| Compound | Symmetry | Method | Volume [Å³/atom] |
|---|---|---|---|
| AlBa3In3 | C2/m, no. 12 | DFT-r2SCAN | 36.8 |